When rhombohedral TiSi3O8 [No. 166] (R3m ordered phase, 12% dissimilar pairs) is calculated with PBEsol+U (remark: doubtful: it includes the strain energy of another functional's geometry), the energy relative to the R3m order with 50% unlike pairs is 14.86 meV/atom.